First-principles data

Formula, Symmetry, Case, Method, Remark, Result
zinc-blende BP, #216, "nitrogen at an interstitial site (N_i), charge state +1", r2SCAN, -, d(N–B) to the closest B atom 1.41 Å; bond-stretching force constant k between N and its nearest B neighbor 31.2 eV/Å²; distance between N and its 2 nearest P neighbours 1.70 Å; stretching force constant between nitrogen and each of its 2 nearest phosphorus atoms 15.2 eV/Å²
cubic BAs, -, "nitrogen at an interstitial site (N_i), charge state +1", HSE06, "from a small supercell, whose images affect the defect strongly", d(N–B) to the closest B atom 1.38 Å; distance between N and its 2 nearest As neighbours 1.85 Å